When B2 OsTi (r2SCAN structure) is calculated with r²SCAN + spin-orbit coupling, the ρ₀λ product (constant mean free path approximation) is 24.0 ×10⁻¹⁶ Ω m².